Crystal & Symmetry & System & Functional & Hydrolysis energy (forming NH3) [eV per H₂O] \\
\hline
N3Ti4Zn & #194 & anion: N & r²SCAN & -1.64 \\
Hf2N2Sc & #71 & anion: N & r²SCAN & -3.10 \\